We ran r2SCAN on neutral antisite Ga on the Pd sublattice (Ga_Pd) in RuPdGa2 (Fm-3m) (32-atom supercell, elemental reference states) and found that its defect formation energy is 2.63 eV.